Simulation summary

Calculations on a neutral V_Pd center in LaPdAg2In4 [R-3m] (32-atom simulation cell, with respect to the elemental phases) with GGA-PBEsol yield a formation energy of 1.09 eV.